DFT results

Hf2Zr3CN4 [I4mm] (uniaxial strain ∥ [110]: +2%, transverse dimensions constant) was studied in DFT (PBE), where its electronic DOS in a window of about ±0.2 eV centered on the Fermi energy equals 0.314 states/eV per atom, its strain-induced change in total energy equals 7.232 meV atom⁻¹ and its uniaxial tensile stress (negative in compression) equals 9.369 GPa.